Simulation summary

LAK on r2SCAN geometries gives an O atom (bonded to 1 In, 1 Ga and 2 Zn; 3.96 Å from the defect) at interstitial H (charge -1; as a hydroxyl; nearest metals Ga at 2.5 Å, Zn at 2.7 Å, In at 2.8 Å, In at 3.1 Å and In at 3.1 Å) in low-density a-InGaZnO₄ (ρ = 4.75 g/cm³) (remark: such values missed their lab check; a learned potential made the glass; metals trap two of the electrons, and in HSE06 such forms are almost never as stable as charge +1; includes a lasting rearrangement of the glass) a ¹⁷O quadrupole coupling C_Q (eQV_zz/h) of 3.22 MHz.